DFT results

1. Wulff-shaped particle of brookite (Pbca) TiO2, with water at a chemical potential of -1.0 eV from a free molecule's energy at 0 K, from bulk and surface energies alone: LDA on r2SCAN+rVV10 geometries (remark: the same calculation in r2SCAN+rVV10 missed its lab check; probably wrong, as the bulk phases come out in the wrong order) equivalent sphere diameter above which it is more stable than the rutile (P42/mnm) phase (at that phase's density) 13 nm